DFT results

r²SCAN predicts that CaIrSn (P4/nmm, #129) (under 3 GPa) has a DOS near EF (about ±0.2 eV) of 0.441 states/eV per atom. HSE predicts that AlAs₃In₄Sb₂ (R3m, #160) (under biaxial strain of +1.5% in the (0001) plane) has a DOS near EF (about ±0.2 eV) of 0.022 states/eV per atom, an E_strained − E_unstrained of 4.510 meV per atom and an average in-plane stress (tensile positive) of 1.580 GPa.